DFT results

LaPt4CuGa2 (R-3m) by r2SCAN → plasma frequency 4.49 eV, rms Fermi velocity 6.37 ×10⁵ m/s, resistivity times mean free path 16.7 ×10⁻¹⁶ Ω m², lowest plasma frequency 3.08 eV, highest plasma frequency 5.05 eV, resistivity times mean free path along best axis 13.4 ×10⁻¹⁶ Ω m²